formula	space group	theory	result
VNi9Ge2	P4/mmm	DFT (r2SCAN)	computed bandgap energy 0.00 eV
TbMoO4Cl	C2/m, #12	r2SCAN shifted to the HSE06 gap	index of refraction along b at a wavelength of 589 nm 1.91; RI at 589 nm (along c) 2.04; index of refraction for 589 nm light polarized perpendicular to the bc-plane 2.04
Cu6Zn	R-3, #148	DFT (r2SCAN)	E_f 0.00 eV per atom
YPd4Sn	Pbam, #55	DFT (r2SCAN)	first-neighbor distance r(Pd–Sn) 2.63 Å; first-neighbor distance r(Y–Pd) 2.91 Å